Calculated properties

Crystal & Symmetry & Case & Functional & Remark & Result \\
\hline
interstitial H near the interface of Al2O3 on Al0.25Ga0.75N(0001) & - & 4.6 Å into the amorphous Al2O3 from interface 2, the N face, (000-1), of Al0.25Ga0.75N against Al2O3, bonded to 1 O at charge +1, bonded to 2 Al at charge -1 & r²SCAN & one site in one model; its depth differs with its charge; the same calculation in HSE06 missed its lab check & effective correlation energy U_eff at charge state 0 -3.18 eV \\
Si dangling bond with two Si back bonds and one O back bond near the Si(001)/HfO₂ interface after S addition & - & depth 0.5 Å in the Si, upper (001) face against HfO₂, interface 1 & HISS & one site in one model; the site was built around H, so may be tight; a lower structure may be missing; the passivant also bonds to other atoms; the defect moves or rebonds away from this site; not checked against measurements & energy required to remove the S atom to a free neutral atom at fixed defect charge +1 3.89 eV; binding energy relative to an isolated S atom with the Fermi level at the Si valence band maximum (positive = bound) 3.89 eV \\
niobium disilicide (NbSi₂) & P6₂22 & substrate-free layer, 1.76 nm thick, parallel to the (0001) plane, 8-layer slab at 300 K, current in the [10-10] direction & RPBE on rescaled r²SCAN geometries & not checked against measurements & ballistic conductance per unit width 9.25 G₀/nm; Sharvin conductance per unit cross section G_Sh/A 0.405 ×10¹⁵ S/m²; per-area ballistic conductance ratio (G/A)/(G/A)_bulk 1.18; electrical conductivity normalized to the bulk value for the same constant relaxation time 0.814 \\
α-Al2O3 & R-3c & La on Al's site next to a vacancy of O, net spin 0 μB at charge +2 and 1 μB at charge +1, in a metastable form at charge +2 & DD-r²SCAN & such values missed their lab check & energy released on relaxing charge state +2 from the equilibrium geometry of charge state +1 to its own 1.52 eV; Huang–Rhys factor in charge state +2, starting from the geometry of charge state +1 30; ħω_eff, charge state q = +2, along the +2/+1 configuration coordinate 42 meV; energy released on relaxing charge state +1 from the equilibrium geometry of charge state +2 to its own 1.51 eV; Huang–Rhys factor in charge state +1, starting from the geometry of charge state +2 29; ħω_eff, charge state q = +1, along the +2/+1 configuration coordinate 43 meV \\
molybdenum (Mo) & Im-3m & indium atoms randomly occupying molybdenum lattice sites, defect-to-lattice-site ratio 12.0:100, frozen ions, orientationally averaged & r²SCAN + Kubo-Greenwood on PBEsol geometries & - & residual (zero-temperature) resistivity 92.3 μΩ·cm; ratio of residual resistivity ρ_0 to defect content 7.7 μΩ cm per % of sites \\
RuAl(110)-supported Pt_3 cluster (bare support) & - & lowest-energy 3D or upright configuration & GGA-PBEsol & - & smallest Pt-Pt separation within the cluster 2.45 Å; d_min to surface Al 2.47 Å; total Bader charge of the cluster -1.38 e; cluster net spin magnetic moment from Hirshfeld analysis 0.0 Bohr magnetons; adhesion energy from a single-point free-cluster reference at the supported geometry (positive if bound) 9.83 eV \\
GaN (wurtzite), Be content 8.33% and Sn content 8.33% of cation sites & - & no applied stress, one quasirandom Ga₄₀Be₄Sn₄N₄₈ supercell, single-domain homogeneous reversal by way of the h-BN-type structure & LDA & the same calculation in r2SCAN+rVV10 missed its lab check; real films switch at far lower fields & E_c (intrinsic, max. path slope, forward) 33.9 MV/cm; intrinsic E_c from the steepest slope of the path (backward) 33.9 MV/cm \\
SnF₄ (001) surface & - & reaction Sn(CH3COO)* + 3 F* → Sn vacancy + SnF3(CH3COO)(g) at a top Sn atom (originally bonded to 6 F), cell area 1.65 nm² & RPBE//r²SCAN+rVV10 & not checked against measurements & E_des of the etch product 1.25 eV \\
HZO (HfZrO₄) & Pc & H-H pair (Hᵢ–Hᵢ), orthorhombic (polar), alternately stacked (001) planes of Hf and Zr, defect charge -2, C1 point symmetry & RPBE at r²SCAN's lattice & - & length of the shortest H–Zr bond at the defect center in a supercell of 96 lattice sites with single-k-point sampling 1.907 Å; hydrogen–zirconium bond length (2nd smallest at the defect) from a single-k-point calculation on a 96-site supercell 1.955 Å \\
a single W adatom on Ta(110) with Ir in a quarter of its top layer & - & - & RPBE & not checked against measurements; the added element's arrangement is assumed & E_d (hopping, easiest direction) 1.758 eV; exchange-mechanism migration barrier of the adatom at the surface 1.125 eV \\
SiCl₂(CH₃)₂···AlH(CH₃)₂ product complex formed by gas-phase ligand exchange between SiHCl₂CH₃ and Al(CH₃)₃ & - & S = 0 & ωB97X-D3(BJ) & - & Si–H separation for the bond that undergoes scission in the reaction 3.20 Å; bond order (Mayer) of the Si–H bond broken on going from reactants to products 0.03; Al–C separation for the bond that undergoes scission in the reaction 4.14 Å; bond order (Mayer) of the Al–C bond broken on going from reactants to products 0.00; Si–C distance (bond formed in the reaction) 1.84 Å; Mayer bond order for the silicon–carbon bond established in the course of the reaction 1.19 \\
a-In-Ga-O (cation ratio In:Ga = 2:1) & - & O atom (bonded to 3 In and 1 Ga; 3.58 Å from the defect) at an O vacancy (charge +2; the missing O was bonded to 1 In and 2 Ga; nearest metals Ga at 2.1 Å, Ga at 2.2 Å, In at 2.3 Å, Ga at 3.2 Å and In at 3.5 Å) & LAK on r²SCAN geometries & such values missed their lab check; a learned potential made the glass & ¹⁷O quadrupole coupling constant (C_Q) -3.33 MHz \\
AlN(10-10) (clean surface) & - & Ta atom (bonded to 5 Cl, and to 2 N of the surface) of intact adsorbed TaCl5, adsorbed at an areal density of 1.08/nm² & HSE06 ΔSCF on r²SCAN+rVV10 geometries & its lab check passed, but had no case like this; partly dissociated, with a bond stretched by over 18%; its calibration, in a metal, may not carry over; at best metastable, as a reacted form is lower; less sure, as electrons probably drifted into a level that the hole pulls down; less sure for a transition metal in a compound & Ta 4f7/2 BE (vs. E_vac of the adsorbate-free surface, one-point calibration to experiment) 31.41 eV \\
bare p(2×2) reconstruction of Ge(100), dimers buckled & - & reaction H2 → H* + H* (dissociative adsorption), surface supercell of 1.28 nm² & RPBE//r²SCAN+rVV10 & r2SCAN+rVV10 missed its lab check on barriers & activation barrier from the adsorbed state 0.79 eV; transition-state energy relative to the separated reactants 0.83 eV; reverse barrier 1.33 eV; overall energy barrier (largest rise from any state to a later one) 0.83 eV \\
V_O near the a-Al₂O₃/1L-WSe₂ interface & - & site in the amorphous Al₂O₃ film, 3.8 Å off interface 2, CN = 3 (Al) & TASK & one site in one model; a metastable level in HSE06; a nearby site is lower; a lower state of another sort isn't counted; the same calculation in HSE06 missed its lab check & ε(+1/0) − E_VBM (monolayer WSe₂) 1.26 eV \\
titanium disilicide (TiSi₂) & Cmcm & vanadium replacing Ti, chemical potentials bounded by the elemental phases or spontaneous vacancy formation, competing compounds not considered & r²SCAN & not checked against measurements & V impurity formation energy in the Ti-rich limit, referenced to bulk V 0.68 eV; V impurity formation energy in the Si-rich limit, referenced to bulk V -0.73 eV \\
gaseous CF3OCHF2 & - & name: difluoromethyl trifluoromethyl ether & binary-encounter-Bethe (BEB) theory on G0W0 levels//ωB97X-D3(BJ) & this method missed its lab check & σ_max (total electron-impact ionization) 10.3 Å² \\
(001)-oriented polar orthorhombic Hf₀.₅Zr₀.₅O₂ (space group Pca2_1) between short-circuited nitrogen-terminated TiN(111) electrodes & - & 8 cation monolayers, ordered alloy, rock-salt TiN coherently strained to the film, ideal abrupt single-domain model, polarization with respect to cubic fluorite (Fm-3m), O-deficient top interface with 1/2 O missing per outermost cation, P away from the top interface & PBEsol on r²SCAN+rVV10 geometries & not checked against measurements; an electrode reconstructed in the reference capacitor & top-interface CBO shift from the stoichiometric-interface value -0.25 eV \\
titanium trialuminide (Al₃Ti) & I4/mmm & freestanding NW (wire axis ∥ [001], D = 1.06 nm), D0_22 lattice, repeat unit Al₃₆Ti₁₂ of 48 atoms, in a rival spin state (site moments ≤ 0.99 μB, total 3.7 μB) & r²SCAN & partly reconstructed from the ideal cut; magnetic here, unlike the bulk, perhaps spuriously; functionals differ widely on its moments & relative energy per cell of 48 atoms (reference spin state: largest moment 1.07 μB, sum of moments 1.72 μB) 0.089 eV \\
hafnium nitride (HfN) & Fm-3m & In replacing N (InN) & PBEsol on r²SCAN geometries & not checked against measurements & defect formation energy of dissolved In, chemical potentials set by bulk In and N₂ 11.04 eV \\
a-Ga-Zn-O (cation ratio Ga:Zn = 5:1) & - & Ga atom (neighbours O at 1.80, 1.83, 1.86 and 1.87 Å; nearest metal Ga at 3.04 Å; 3.36 Å from the defect) at an O vacancy holding one H (charge 0; as H on metal; the missing O was bonded to 2 Ga and 1 Zn; nearest metals Ga at 1.6 Å, Zn at 2.1 Å, Ga at 2.8 Å, Ga at 3.1 Å and Ga at 3.2 Å) & r²SCAN & not checked against measurements; a learned potential made the glass; this method's Ga and In couplings were 30 to 70% too small in two measured radicals; the isotropic part lacks core polarization; this form is never the stable one in HSE06 & isotropic hyperfine parameter for ⁶⁹Ga 112 MHz; ⁶⁹Ga principal HFCC (smallest in magnitude) 108 MHz; ⁶⁹Ga HFC tensor principal value of intermediate magnitude 108 MHz; ⁶⁹Ga hyperfine tensor eigenvalue of greatest magnitude 119 MHz \\
the reaction Pt(CH3)2(CO)2(g) → Pt(s) + 1/3 C2H2(g) + 2 CO(g) + 4/3 CH4(g) & - & - & ωB97M(2) with measured sublimation enthalpies & the same calculation in ωB97M-V missed its lab check & reaction enthalpy at 298 K 0.04 eV \\
HfO₂(-111) (monoclinic, hydroxylated, 2.3 terminal OH nm⁻² + 2.3 bridging OH nm⁻²) & - & intact adsorbed H2Se, adsorbed at an areal density of 0.76/nm² & r²SCAN on r²SCAN+rVV10 geometries & at best metastable, as a reacted form is lower & ΔE_vac relative to the adsorbate-free surface -0.19 eV \\
initially bare bixbyite In2O3(111), after adsorbing 6.8 H per nm² & - & 1.78 nm² cell & HSE06//r²SCAN+rVV10 & a rebuilt layer, which a real surface needn't reach; electrons probably enter the slab's conduction band, so it's sensitive to the cell and method & vacuum-level shift ΔE_vac from the unmodified surface, with the slab-interior potential as reference -1.12 eV \\